Simulation summary

anatase (TiO2), titanium-site aluminum, charge +1, spin 1, about Cs symmetry, nucleus: Ti with 6 O at 1.85 to 2.10 Å, 2.1 Å from the atom with the most spin
functional: PBEsol on HSE06 geometries
remark: a lower, rearranged state exists
⁴⁷Ti isotropic hyperfine coupling constant: 1.43 MHz
dipolar hyperfine constant T for ⁴⁷Ti (A∥ = a_iso + 2T): -0.08 MHz
nuclear quadrupole coupling constant CQ of ⁴⁷Ti: 21.7 MHz
Voronoi spin population of the atom: -0.023 electrons